Relaxed structures from a DFT study of Al on Si's site at the C core of the Frank partial of vacancy type in SiC (P63mc)

They can include metastable forms and reference structures, such as a clean host or a free molecule. Learned potentials proposed many of the starting structures, and made any amorphous part.

The defect in the dipole's cell (AlC360Si359, charge -1), relaxed in r2SCAN:
720
Lattice="15.9459 -19.0004 0.0069 16.0182 19.0004 0.1043 0 0 12.3107" pbc="T T T"
Si 19.472 -8.434 0.049
C 21.251 -8.993 0.052
C 14.194 -6.488 0.05
C 19.479 -6.545 0.072
Si 15.979 -5.928 0.068
Si 21.234 -5.865 0.075
C 16.028 -4.058 0.105
C 21.251 -3.998 0.095
C 10.707 -3.714 0.066
Si 17.79 -3.436 0.11
Si 12.542 -3.328 0.103
C 8.991 2.962 0.106
Si 10.721 3.747 0.147
Si 21.249 3.99 0.147
C 10.698 5.617 0.113
Si 7.124 5.752 0.065
C 16.012 5.931 0.123
C 21.277 5.85 0.106
Si 12.457 6.377 0.117
Si 17.77 6.57 0.115
C 7.127 7.662 0.064
C 12.471 8.258 0.096
C 17.769 8.463 0.091
Si 10.661 8.682 0.086
Si 15.992 9.078 0.091
C 10.663 10.566 0.065
C 17.871 -1.564 0.15
C 12.677 -1.507 0.186
Si 16.127 -0.933 0.16
Si 21.357 -0.914 0.151
Si 10.956 -0.829 0.221
C 16.127 0.931 0.192
Si 14.385 1.549 0.205
Si 19.538 1.551 0.222
C 14.296 3.411 0.161
C 19.494 3.422 0.156
Si 16.03 4.055 0.152
C 11.083 0.936 0.277
C 21.276 0.916 0.304
Al 9.152 1.035 0.429
Si 6.4 0.213 1.246
C 4.499 -0.36 1.349
C 25.258 0.46 1.345
C 7.994 -3.324 1.414
C 2.626 -2.904 1.445
Si 4.459 -2.306 1.421
Si 0.792 0.322 1.425
C 16.785 -16.754 1.47
C 18.621 -14.201 1.521
C 13.234 -14.038 1.5
Si 15.034 -13.489 1.513
Si 20.413 -13.52 1.548
C 15.043 -11.57 1.543
C 9.731 -11.1 1.518
Si 13.287 -10.822 1.536
C 7.945 -8.389 1.502
Si 11.513 -8.146 1.539
C 6.162 -5.679 1.478
Si 7.969 -5.223 1.465
Si 24.227 -1.103 1.539
C 30.892 -0.306 1.537
Si 27.186 0.531 1.478
C 6.363 2.285 1.485
Si 2.672 2.874 1.47
C 20.403 -11.587 1.575
Si 18.61 -10.997 1.562
C 18.597 -9.096 1.581
C 13.266 -8.931 1.555
C 23.924 -8.743 1.601
Si 16.829 -8.456 1.577
Si 22.118 -8.304 1.596
C 16.843 -6.567 1.604
C 22.116 -6.435 1.61
C 11.518 -6.267 1.557
Si 18.608 -5.935 1.614
Si 13.336 -5.828 1.591
Si 23.864 -5.71 1.6
C 18.644 -4.063 1.642
C 13.394 -3.982 1.637
C 23.843 -3.89 1.598
Si 15.176 -3.414 1.649
Si 20.394 -3.404 1.642
Si 9.815 -3.005 1.606
Si 25.496 -2.976 1.592
C 29.109 -2.933 1.566
C 27.366 2.52 1.562
Si 29.189 3.026 1.575
Si 8.056 3.328 1.617
Si 23.878 3.8 1.577
C 8.027 5.244 1.627
C 23.934 5.646 1.588
Si 25.755 6.003 1.601
Si 9.78 6.101 1.643
Si 20.415 6.508 1.643
C 9.798 7.988 1.628
Si 7.982 8.376 1.607
C 15.125 8.424 1.634
C 20.418 8.39 1.622
Si 23.995 8.724 1.609
Si 13.33 8.941 1.63
Si 18.655 9.076 1.625
C 13.32 10.843 1.608
C 18.641 10.974 1.606
Si 11.511 11.299 1.602
Si 22.202 11.415 1.603
Si 16.858 11.633 1.604
C 11.495 13.215 1.589
C 16.84 13.555 1.583
Si 13.217 14.088 1.581
Si 18.638 14.173 1.577
Si 14.972 16.755 1.554
C 15.272 -1.551 1.697
C 20.489 -1.543 1.683
Si 13.538 -0.909 1.718
Si 18.728 -0.936 1.693
Si 16.957 1.562 1.731
C 11.682 3.33 1.702
C 16.897 3.439 1.695
C 22.094 3.359 1.69
Si 13.407 3.989 1.694
Si 18.641 4.055 1.69
C 13.375 5.844 1.661
C 18.642 5.931 1.658
Si 15.125 6.536 1.657
C 9.923 -1.178 1.794
C 13.576 0.932 1.761
C 18.697 0.928 1.751
Si 11.825 1.509 1.784
Si 22.167 1.514 1.882
C 8.701 -0.108 2.117
C 7.251 -0.604 2.668
Si 24.478 1.275 2.831
Si 7.166 -2.528 2.915
Si 3.573 0.3 2.917
C 14.042 -16.692 3.004
Si 15.877 -16.099 3.014
C 15.915 -14.173 3.047
Si 12.384 -13.298 3.044
Si 8.846 -7.849 3.041
C 8.83 -5.953 3.022
Si 5.307 -4.954 3.009
C 5.334 -3.02 2.973
C 1.718 -0.326 2.955
C 28.059 -0.27 3.04
C 3.591 2.234 3.001
Si 5.417 2.903 3.027
Si 17.717 -13.558 3.062
C 17.718 -11.637 3.094
C 12.384 -11.385 3.07
Si 15.944 -10.97 3.087
Si 21.264 -10.883 3.123
Si 10.638 -10.569 3.06
C 15.935 -9.074 3.109
C 21.251 -8.993 3.13
C 10.6 -8.679 3.071
Si 14.178 -8.365 3.101
Si 19.472 -8.433 3.126
Si 24.798 -8.04 3.141
C 14.195 -6.488 3.127
C 19.479 -6.545 3.149
C 24.799 -6.168 3.138
Si 15.979 -5.928 3.145
Si 10.658 -5.57 3.095
Si 26.521 -5.268 3.134
C 10.705 -3.71 3.145
Si 22.989 -3.316 3.136
C 26.492 -3.337 3.128
Si 28.158 -2.334 3.1
C 23.154 -1.42 3.11
Si 29.962 0.355 3.073
C 24.699 3.092 3.094
Si 26.545 3.325 3.111
C 5.386 4.873 3.082
C 26.603 5.247 3.135
Si 7.119 5.755 3.147
Si 23.075 6.329 3.139
C 7.125 7.664 3.146
C 23.077 8.203 3.146
C 10.663 10.565 3.143
C 21.303 10.844 3.144
C 15.974 10.981 3.147
Si 14.174 11.552 3.142
Si 19.536 11.584 3.142
C 14.146 13.494 3.123
C 19.523 13.501 3.121
Si 15.928 14.187 3.118
C 15.901 16.116 3.096
Si 17.728 16.75 3.085
Si 21.234 -5.865 3.152
C 16.029 -4.058 3.181
C 21.252 -3.998 3.172
Si 17.791 -3.436 3.187
Si 12.542 -3.33 3.179
C 17.871 -1.564 3.227
Si 16.128 -0.933 3.236
Si 21.357 -0.914 3.228
C 8.992 2.872 3.195
C 14.297 3.413 3.239
C 19.494 3.422 3.234
Si 10.736 3.744 3.226
Si 21.249 3.99 3.224
Si 16.032 4.056 3.23
C 10.69 5.609 3.193
C 16.013 5.931 3.201
C 21.277 5.85 3.184
Si 12.457 6.374 3.195
Si 17.771 6.571 3.193
C 12.469 8.255 3.174
C 17.769 8.463 3.169
Si 10.66 8.682 3.164
Si 21.322 8.956 3.156
Si 15.992 9.077 3.168
C 12.679 -1.506 3.26
Si 10.959 -0.862 3.295
C 16.13 0.932 3.272
Si 14.39 1.552 3.283
Si 19.539 1.551 3.3
C 11.037 0.924 3.359
C 21.277 0.916 3.382
Si 9.213 1.022 3.474
Si 6.352 0.205 4.311
C 4.486 -0.366 4.429
C 25.259 0.46 4.422
C 16.784 -16.754 4.547
Si 7.969 -5.226 4.545
C 7.994 -3.327 4.494
C 2.623 -2.906 4.524
Si 4.453 -2.313 4.499
Si 0.791 0.322 4.503
Si 2.67 2.874 4.547
C 18.619 -14.202 4.598
C 13.234 -14.038 4.578
Si 15.034 -13.489 4.59
Si 20.41 -13.52 4.626
C 15.042 -11.57 4.62
C 9.731 -11.1 4.596
Si 18.609 -10.997 4.64
Si 13.287 -10.822 4.614
C 13.266 -8.931 4.632
C 7.945 -8.389 4.58
Si 11.513 -8.146 4.616
C 11.519 -6.267 4.634
C 6.162 -5.679 4.556
C 29.108 -2.933 4.644
Si 24.227 -1.103 4.617
C 30.892 -0.307 4.615
Si 27.186 0.531 4.556
C 6.351 2.279 4.56
C 27.366 2.52 4.64
Si 14.971 16.754 4.632
C 20.401 -11.587 4.652
C 18.597 -9.096 4.659
C 23.925 -8.743 4.679
Si 16.829 -8.456 4.655
Si 22.118 -8.305 4.674
C 16.843 -6.567 4.681
C 22.117 -6.436 4.688
Si 18.608 -5.936 4.691
Si 13.337 -5.829 4.668
Si 23.865 -5.71 4.678
C 18.645 -4.063 4.72
C 13.395 -3.981 4.713
C 23.843 -3.89 4.675
Si 15.178 -3.415 4.725
Si 20.394 -3.404 4.719
Si 9.813 -3.007 4.685
Si 25.496 -2.976 4.67
Si 29.189 3.026 4.653
Si 8.043 3.306 4.707
Si 23.879 3.8 4.655
C 8.03 5.222 4.697
C 23.934 5.646 4.666
C 13.373 5.842 4.739
C 18.643 5.931 4.736
Si 25.755 6.003 4.679
Si 9.778 6.097 4.722
Si 15.125 6.535 4.735
Si 20.416 6.508 4.721
C 9.797 7.984 4.706
Si 7.982 8.377 4.684
C 15.124 8.423 4.712
C 20.418 8.39 4.7
Si 23.995 8.723 4.687
Si 13.329 8.94 4.708
Si 18.655 9.076 4.703
C 13.32 10.842 4.685
C 18.641 10.974 4.685
Si 11.511 11.298 4.679
Si 22.201 11.414 4.681
Si 16.857 11.632 4.682
C 11.496 13.215 4.667
C 16.839 13.554 4.661
Si 13.217 14.088 4.658
Si 18.637 14.171 4.655
C 15.273 -1.552 4.773
C 20.49 -1.543 4.761
Si 13.541 -0.912 4.795
Si 18.729 -0.936 4.77
C 13.566 0.929 4.83
C 18.698 0.928 4.829
Si 16.959 1.562 4.809
C 11.681 3.324 4.78
C 16.898 3.439 4.773
C 22.094 3.359 4.768
Si 13.41 3.989 4.772
Si 18.642 4.055 4.768
C 9.94 -1.176 4.876
Si 11.822 1.507 4.874
Si 22.168 1.514 4.959
C 8.757 -0.066 5.141
C 7.274 -0.562 5.71
Si 24.479 1.275 5.908
C 5.343 -3.008 6.05
Si 7.18 -2.511 5.987
C 1.716 -0.327 6.034
Si 3.567 0.301 5.998
C 14.042 -16.692 6.082
Si 15.877 -16.099 6.092
C 15.915 -14.173 6.125
Si 17.716 -13.558 6.14
Si 12.384 -13.298 6.122
C 12.384 -11.385 6.148
Si 10.638 -10.569 6.138
C 10.6 -8.68 6.148
Si 8.847 -7.849 6.119
C 8.832 -5.953 6.099
Si 5.312 -4.948 6.087
C 28.059 -0.27 6.117
C 3.588 2.234 6.079
Si 5.411 2.903 6.106
C 17.717 -11.637 6.171
Si 15.943 -10.97 6.165
Si 21.265 -10.885 6.199
C 15.935 -9.074 6.186
C 21.252 -8.995 6.207
Si 14.178 -8.365 6.178
Si 19.473 -8.434 6.204
Si 24.799 -8.039 6.218
C 14.195 -6.488 6.204
C 19.48 -6.545 6.227
C 24.8 -6.167 6.216
Si 15.98 -5.928 6.223
Si 21.234 -5.865 6.23
Si 10.66 -5.57 6.172
Si 26.521 -5.268 6.212
C 21.251 -3.998 6.25
C 10.707 -3.708 6.22
Si 22.989 -3.316 6.214
C 26.492 -3.337 6.206
Si 28.157 -2.334 6.178
C 23.154 -1.42 6.188
Si 29.961 0.355 6.151
C 24.7 3.093 6.172
Si 26.545 3.325 6.189
C 5.384 4.871 6.158
C 26.603 5.247 6.213
Si 7.121 5.746 6.222
Si 23.075 6.329 6.217
C 7.127 7.657 6.22
C 23.078 8.203 6.224
C 17.769 8.463 6.247
Si 10.659 8.681 6.241
Si 21.322 8.956 6.234
Si 15.991 9.077 6.246
C 10.663 10.565 6.22
C 21.304 10.845 6.223
C 15.974 10.981 6.225
Si 14.174 11.552 6.22
Si 19.538 11.586 6.22
C 14.146 13.494 6.201
C 19.527 13.505 6.198
Si 15.928 14.187 6.196
C 15.901 16.116 6.175
Si 17.727 16.749 6.164
C 16.029 -4.058 6.258
Si 17.792 -3.436 6.265
Si 12.546 -3.333 6.257
C 17.871 -1.563 6.304
C 12.688 -1.509 6.338
Si 16.129 -0.934 6.314
Si 21.357 -0.914 6.306
C 16.126 0.931 6.347
C 8.99 2.868 6.276
C 14.296 3.411 6.316
C 19.495 3.422 6.311
Si 10.735 3.744 6.308
Si 21.25 3.99 6.302
Si 16.032 4.056 6.307
C 10.69 5.606 6.27
C 16.012 5.93 6.278
C 21.277 5.85 6.262
Si 12.457 6.373 6.274
Si 17.771 6.57 6.271
C 12.469 8.254 6.252
Si 10.975 -0.865 6.383
C 11.045 0.922 6.444
Si 14.386 1.55 6.36
Si 19.54 1.551 6.377
C 21.278 0.916 6.46
Si 9.224 1.026 6.561
Si 6.361 0.226 7.382
C 4.492 -0.359 7.504
C 25.258 0.46 7.5
C 16.784 -16.754 7.625
C 6.164 -5.676 7.634
Si 7.971 -5.223 7.621
C 7.999 -3.321 7.567
C 2.626 -2.903 7.601
Si 4.458 -2.306 7.577
Si 0.791 0.323 7.582
Si 27.186 0.531 7.634
C 6.351 2.284 7.637
Si 2.67 2.875 7.626
C 18.619 -14.201 7.676
C 13.234 -14.038 7.656
Si 15.034 -13.489 7.669
Si 20.41 -13.52 7.704
C 15.043 -11.571 7.698
C 20.401 -11.587 7.729
C 9.731 -11.1 7.674
Si 18.609 -10.997 7.717
Si 13.287 -10.822 7.691
C 18.597 -9.096 7.736
C 13.266 -8.931 7.71
Si 16.829 -8.456 7.732
C 7.945 -8.389 7.657
Si 11.514 -8.147 7.693
C 11.52 -6.268 7.71
Si 13.338 -5.83 7.746
Si 25.496 -2.976 7.748
C 29.108 -2.933 7.722
Si 24.227 -1.103 7.694
C 30.892 -0.307 7.693
C 27.366 2.52 7.717
Si 29.189 3.026 7.73
Si 23.879 3.8 7.732
C 23.934 5.646 7.744
C 11.496 13.215 7.744
C 16.84 13.555 7.739
Si 13.217 14.088 7.736
Si 18.639 14.174 7.733
Si 14.971 16.755 7.71
C 23.925 -8.743 7.755
Si 22.118 -8.305 7.751
C 16.843 -6.567 7.759
C 22.117 -6.435 7.766
Si 18.608 -5.936 7.769
Si 23.865 -5.71 7.756
C 18.644 -4.063 7.797
C 13.398 -3.983 7.791
C 23.842 -3.889 7.753
Si 15.18 -3.416 7.803
Si 20.394 -3.404 7.797
Si 9.818 -3.008 7.764
C 20.489 -1.543 7.839
Si 18.729 -0.937 7.848
Si 8.045 3.306 7.794
C 16.898 3.439 7.849
C 22.094 3.359 7.845
Si 18.642 4.055 7.846
C 8.03 5.222 7.773
C 13.373 5.842 7.817
C 18.643 5.931 7.813
Si 25.755 6.003 7.757
Si 9.778 6.097 7.802
Si 15.125 6.535 7.813
Si 20.416 6.508 7.799
C 9.797 7.984 7.783
Si 7.982 8.377 7.759
C 15.124 8.423 7.79
C 20.418 8.39 7.777
Si 23.995 8.723 7.764
Si 13.329 8.94 7.786
Si 18.656 9.077 7.781
C 13.319 10.842 7.763
C 18.642 10.975 7.763
Si 11.511 11.298 7.757
Si 22.202 11.416 7.759
Si 16.858 11.633 7.76
C 15.277 -1.553 7.851
Si 13.547 -0.913 7.877
C 13.569 0.928 7.908
C 18.698 0.928 7.905
Si 16.959 1.562 7.885
C 11.682 3.323 7.858
Si 13.41 3.988 7.851
C 9.95 -1.178 7.95
Si 11.825 1.506 7.963
Si 22.167 1.514 8.038
C 8.764 -0.063 8.197
C 7.283 -0.562 8.767
Si 24.478 1.275 8.986
C 5.346 -3.004 9.126
Si 7.184 -2.507 9.062
C 1.719 -0.325 9.111
Si 3.573 0.304 9.078
C 14.042 -16.692 9.16
Si 15.877 -16.099 9.17
C 15.915 -14.173 9.203
Si 17.717 -13.558 9.219
Si 12.384 -13.297 9.199
C 17.718 -11.637 9.249
C 12.384 -11.384 9.226
Si 15.944 -10.97 9.243
Si 10.638 -10.569 9.216
C 10.6 -8.679 9.226
Si 8.847 -7.849 9.197
C 8.832 -5.953 9.176
Si 10.662 -5.573 9.248
Si 5.314 -4.946 9.165
C 28.059 -0.269 9.195
Si 29.962 0.355 9.229
C 3.59 2.236 9.157
Si 5.415 2.904 9.188
C 24.7 3.093 9.25
C 5.385 4.873 9.235
Si 17.729 16.751 9.242
Si 21.264 -10.882 9.276
C 15.935 -9.074 9.264
C 21.25 -8.993 9.285
Si 14.178 -8.365 9.256
Si 19.472 -8.433 9.282
Si 24.798 -8.04 9.296
C 14.195 -6.488 9.283
C 19.479 -6.545 9.305
C 24.799 -6.168 9.294
Si 15.979 -5.928 9.301
Si 21.234 -5.865 9.308
Si 26.521 -5.268 9.29
C 16.029 -4.058 9.337
C 21.251 -3.998 9.327
C 10.712 -3.717 9.294
Si 17.791 -3.436 9.343
Si 12.547 -3.334 9.335
Si 22.989 -3.316 9.291
C 26.492 -3.337 9.283
Si 28.157 -2.334 9.256
C 23.154 -1.42 9.266
Si 26.545 3.325 9.267
C 26.603 5.247 9.291
C 10.69 5.607 9.347
Si 7.118 5.757 9.295
C 21.277 5.85 9.34
Si 23.075 6.329 9.295
Si 17.771 6.571 9.348
C 7.125 7.665 9.292
C 23.078 8.203 9.302
C 12.469 8.255 9.329
C 17.769 8.463 9.324
Si 10.66 8.682 9.319
Si 21.322 8.956 9.312
Si 15.992 9.078 9.324
C 10.663 10.566 9.297
C 21.304 10.846 9.3
C 15.975 10.982 9.302
Si 14.175 11.552 9.298
Si 19.539 11.587 9.297
C 14.147 13.495 9.278
C 19.528 13.506 9.276
Si 15.929 14.188 9.274
C 15.902 16.117 9.252
C 17.872 -1.564 9.383
C 12.693 -1.511 9.415
Si 16.129 -0.934 9.393
Si 21.357 -0.914 9.384
C 16.131 0.931 9.422
Si 14.392 1.55 9.437
C 8.99 2.862 9.356
C 14.298 3.412 9.393
C 19.494 3.422 9.389
Si 10.734 3.741 9.388
Si 21.249 3.99 9.38
Si 16.032 4.056 9.385
C 16.013 5.931 9.356
Si 12.457 6.373 9.352
Si 10.98 -0.867 9.463
C 11.043 0.921 9.525
C 21.276 0.916 9.537
Si 19.539 1.551 9.455
Si 9.214 1.007 9.656
Si 6.381 0.22 10.461
C 8.002 -3.323 10.642
C 4.498 -0.357 10.582
C 25.258 0.46 10.578
C 16.785 -16.754 10.703
C 13.234 -14.038 10.733
Si 15.034 -13.489 10.746
C 7.945 -8.389 10.735
C 6.164 -5.676 10.711
Si 7.971 -5.223 10.697
C 2.628 -2.902 10.679
Si 4.462 -2.303 10.655
Si 0.793 0.323 10.66
Si 27.186 0.531 10.711
C 6.36 2.287 10.716
Si 2.672 2.875 10.705
C 18.621 -14.201 10.754
Si 20.413 -13.52 10.783
C 15.043 -11.57 10.776
C 20.403 -11.587 10.807
C 9.731 -11.099 10.751
Si 18.61 -10.997 10.795
Si 13.287 -10.822 10.769
C 18.597 -9.096 10.814
C 13.266 -8.931 10.788
C 23.924 -8.743 10.833
Si 16.829 -8.456 10.81
Si 22.117 -8.304 10.829
Si 11.513 -8.147 10.772
C 16.842 -6.567 10.837
C 22.116 -6.435 10.843
C 11.519 -6.268 10.789
Si 18.607 -5.935 10.847
Si 13.337 -5.829 10.824
Si 23.864 -5.71 10.834
C 23.842 -3.889 10.831
Si 9.825 -3.014 10.836
Si 25.496 -2.976 10.825
C 29.109 -2.933 10.799
Si 24.227 -1.103 10.772
C 30.893 -0.306 10.77
C 27.366 2.521 10.795
Si 29.189 3.026 10.808
Si 23.879 3.8 10.81
C 8.026 5.246 10.838
C 23.934 5.646 10.821
Si 25.755 6.004 10.834
Si 7.982 8.376 10.837
Si 23.995 8.724 10.842
C 13.32 10.843 10.84
C 18.642 10.976 10.84
Si 11.511 11.299 10.834
Si 22.202 11.416 10.836
Si 16.858 11.634 10.837
C 11.496 13.215 10.822
C 16.841 13.556 10.816
Si 13.217 14.088 10.814
Si 18.64 14.175 10.81
Si 14.972 16.755 10.788
C 18.644 -4.063 10.875
C 13.395 -3.982 10.871
Si 15.177 -3.415 10.882
Si 20.394 -3.404 10.875
C 15.274 -1.552 10.93
C 20.489 -1.543 10.917
Si 18.728 -0.937 10.927
Si 8.056 3.331 10.874
C 11.685 3.328 10.932
C 16.897 3.439 10.928
C 22.094 3.359 10.923
Si 13.408 3.989 10.927
Si 18.641 4.055 10.923
C 13.375 5.844 10.894
C 18.643 5.931 10.891
Si 9.778 6.101 10.878
Si 15.125 6.536 10.89
Si 20.415 6.508 10.876
C 9.798 7.988 10.859
C 15.125 8.424 10.867
C 20.418 8.39 10.855
Si 13.33 8.941 10.864
Si 18.656 9.077 10.858
C 9.954 -1.194 11.013
Si 13.541 -0.91 10.959
C 13.579 0.93 10.978
C 18.697 0.928 10.984
Si 11.83 1.509 11.046
Si 16.957 1.562 10.963
Si 22.167 1.514 11.115
C 8.762 -0.109 11.218
C 7.306 -0.575 11.843
Si 7.186 -2.51 12.137
Si 24.478 1.275 12.064
C 14.042 -16.692 12.238
Si 15.877 -16.099 12.247
Si 5.313 -4.946 12.243
C 5.347 -3.006 12.204
C 1.72 -0.325 12.189
Si 3.578 0.303 12.155
C 3.592 2.236 12.235
C 15.915 -14.173 12.28
Si 17.717 -13.558 12.296
Si 12.384 -13.297 12.277
C 17.718 -11.637 12.327
C 12.384 -11.384 12.303
Si 15.944 -10.97 12.32
Si 10.638 -10.568 12.293
C 15.935 -9.074 12.342
C 10.6 -8.679 12.304
Si 14.177 -8.365 12.334
Si 8.846 -7.849 12.274
C 8.831 -5.953 12.254
Si 10.659 -5.57 12.328
Si 28.158 -2.334 12.333
C 23.154 -1.42 12.343
C 28.059 -0.269 12.273
Si 29.962 0.355 12.306
Si 5.42 2.9 12.264
C 24.699 3.092 12.327
Si 26.545 3.325 12.344
C 5.389 4.871 12.314
C 15.902 16.117 12.329
Si 17.729 16.751 12.319
Si 21.266 -10.884 12.355
Si 24.798 -8.04 12.374
C 24.799 -6.168 12.371
Si 26.521 -5.268 12.367
Si 22.989 -3.316 12.369
C 26.492 -3.337 12.361
C 26.603 5.247 12.369
Si 23.075 6.329 12.372
C 23.078 8.203 12.379
Si 21.322 8.956 12.389
C 21.304 10.845 12.377
C 15.974 10.982 12.38
Si 14.174 11.552 12.375
Si 19.538 11.587 12.375
C 14.147 13.495 12.356
C 19.528 13.506 12.354
Si 15.928 14.188 12.351
